formula  symmetry  theory  incompressibility [GPa]  expt.
MgHg₃S₄  P4̄3m, no. 215  r2SCAN+rVV10  61  -
Cd₂Zn₂TeSe₃  C2, no. 5  r2SCAN+rVV10  57  -
Pd₃CuAs₈  R3̄, no. 148  r2SCAN+rVV10  119  -
LiCuF₆  R3̄, no. 148  r2SCAN+rVV10  37  -
infinite-layer BaCuO₂  -  r2SCAN+U  111  BaCuO2 (Im-3m): bulk modulus 114 GPa
HgIr2S4  Fd-3m  r2SCAN+rVV10  123  -
Ca2As2O7  Pnma  r²SCAN  66  -
CaVSi2O6  C2/c  r2SCAN+U  117  -
V₅S₈  P2/m, no. 10  r²SCAN  41  -
Li₆InN₃  Pnma, no. 62  r²SCAN  81  -
SrAu₂F₈  P2/c, no. 13  r2SCAN+rVV10  33  -
K₂LiAlAs₂  P4̄m2, no. 115  r2SCAN+rVV10  33  -